DFT results

compound	symmetry	system	functional	remark	result
Sc2Ti2SbAs	I4mm	(101) surface, ending in Sb over Ti	DFT (r2SCAN)	-	work function 4.42 eV
Bi3SbSe6	P21/m	Se vacancy, site 2e at 0.03 0.25 0.89, in the growth that favours it most	r2SCAN+rVV10 with HSE06 band edges	further charges may be stable	formation energy with Fermi level at valence band top (charge +2) -0.47 eV; formation energy with Fermi level at valence band top (charge +1) 0.53 eV; formation energy with Fermi level at valence band top (charge 0) 1.17 eV